Computed values

amorphous InGaZnO4 (cooled at 270 K/ps), O atom (bonded to 1 In and 3 Zn; 3.06 Å from the defect) at interstitial H (charge -1; as H on metal; nearest metals In at 1.9 Å, In at 1.9 Å, Zn at 2.9 Å, Ga at 3.1 Å and Zn at 3.7 Å) | HSE06 on r2SCAN geometries (remark: such values missed their lab check; a learned potential made the glass; usually not the lowest form at this charge; the sign means little, as η is near 1) | ¹⁷O QCC (C_Q): -3.45 MHz